DFT results

compound; symmetry; case; functional; remark; result
HfNb2TiO8; Cmm2; -; DFT-r2SCAN; -; "mean density of states in a window of roughly ±0.4 eV centred on E_F 0.350 states/eV per atom; near-E_F spin polarization 79.03 %; highest spin magnetic moment among all atomic sites 0.653 μB"
AgAu₂Cu₂Pd₂; C2/m; (001) surface, 17.7 Å film; HSEsol; doubtful: it includes the strain energy of another functional's geometry; surface energy σ 1.50 J/m2